First-principles data

1. aqueous equilibrium [Cu(NO3)2(H2O)4] + NO3⁻ ⇌ [Cu(NO3)3(H2O)2]⁻ + 2 H2O, ligand, in any protonation state: nitrate: PBE0-D3(BJ)/SMD//B3LYP-D4 with no outer waters (remark: the same calculation in ωB97M-V/SMD missed its lab check; the method's mean absolute error on like measurements is 10.0 log units) log10 of the binding constant at 25 °C 2.0
2. the aqueous equilibrium [Ce(H2O)8]³⁺ + C3H5O3⁻ ⇌ [Ce(C3H5O3)(H2O)7]²⁺ + H2O, ligand, in any protonation state: L-lactate: PBE0-D3(BJ)/SMD//B3LYP-D4 with 12 explicit outer waters (remark: the same calculation in ωB97M-V/SMD missed its lab check; the method's mean absolute error on like measurements is 3.3 log units) log10 of the binding constant at 25 °C 2.2
3. complexation equilibrium [Co(H3SiO4)(H2O)5]²⁺ + H3SiO4⁻ ⇌ [Co(H3SiO4)2(H2O)4]⁺ + H2O in water, ligand, in any protonation state: silicate: ωB97M-V/SMD//B3LYP-D4 with no outer waters (remark: this method missed its lab check; the method's mean absolute error on like measurements is 9.3 log units) log10 of the binding constant at 25 °C 17.1, standard Gibbs energy of reaction at 25 °C -97.9 kJ/mol
4. reaction [Pd(NO3)(H2O)3]⁺ + NO3⁻ ⇌ [Pd(NO3)2(H2O)2] + H2O in water, ligand, in any protonation state: nitrate: ωB97M-V/C-PCM//B3LYP-D4 with no outer waters (remark: the same calculation in ωB97M-V/SMD missed its lab check) log10 of the binding constant at 25 °C 5.8
5. anation of [Mn(H2O)6]³⁺ by C2H4NO2⁻ in aqueous medium to yield [Mn(C2H5NO2)(OH)(H2O)4]²⁺ and H2O, ligand, in any protonation state: glycinate: LC-ωPBE-D3(BJ)/SMD//B3LYP-D4 with no outer waters (remark: the same calculation in ωB97M-V/SMD missed its lab check; the method's mean absolute error on like measurements is 10.4 log units) log10 of the binding constant at 25 °C 30.8
6. reaction [Mn(C6H4O2)(H2O)4] + C6H4O2²⁻ ⇌ [Mn(C6H4O2)2(H2O)]²⁻ + 3 H2O in aqueous solution, ligand, in any protonation state: catecholate: r²SCAN-D4/SMD//B3LYP-D4 with 12 explicit outer waters (remark: the same calculation in ωB97M-V/SMD missed its lab check; the method's mean absolute error on like measurements is 2.9 log units) log10 of the binding constant at 25 °C 7.3
7. substitution of Cl⁻ for H2O in [GeCl(H2O)2]⁺ to form [GeCl2(H2O)] in aqueous solution: r²SCAN-D4/SMD//B3LYP-D4 with no outer waters (remark: the same calculation in ωB97M-V/SMD missed its lab check; the method's mean absolute error on like measurements is 10.1 log units) log10 of the binding constant at 25 °C 13.4
8. the aqueous equilibrium [Cu(C2H3O2)2(H2O)3] + C2H3O2⁻ ⇌ [Cu(C2H3O2)3(H2O)2]⁻ + H2O, ligand, in any protonation state: acetate: ωB97M-V/SMD//B3LYP-D4 with 12 explicit outer waters (remark: this method missed its lab check; the method's mean absolute error on like measurements is 2.5 log units) log10 of the binding constant at 25 °C 2.6, standard Gibbs energy of reaction at 25 °C -14.9 kJ/mol
9. aqueous equilibrium [Mo(H2O)6]³⁺ + C6H5O7³⁻ ⇌ [Mo(C6H5O7)(H2O)3] + 3 H2O, ligand, in any protonation state: citrate: LC-ωPBE-D3(BJ)/SMD//B3LYP-D4 with no outer waters (remark: the same calculation in ωB97M-V/SMD missed its lab check; the method's mean absolute error on like measurements is 10.4 log units) log10 of the binding constant at 25 °C 36.9
10. complexation reaction [Mo(H2O)6]³⁺ + C6H4O2²⁻ = [Mo(C6H4O2)(H2O)4]⁺ + 2 H2O in water, ligand, in any protonation state: catecholate: LC-ωPBE-D3(BJ)/SMD//B3LYP-D4 with no outer waters (remark: the same calculation in ωB97M-V/SMD missed its lab check; the method's mean absolute error on like measurements is 10.4 log units; a structure keeps a stray imaginary mode) log10 of the binding constant at 25 °C 41.6
11. the aqueous equilibrium [Cu(C6H4N3)(H2O)] + C6H4N3⁻ ⇌ [Cu(C6H4N3)2]⁻ + H2O, ligand, in any protonation state: benzotriazole: ωB97M-V/SMD//B3LYP-D4 with 12 explicit outer waters (remark: this method missed its lab check; the method's mean absolute error on like measurements is 2.5 log units) log10 of the binding constant at 25 °C 7.1, standard Gibbs energy of reaction at 25 °C -40.2 kJ/mol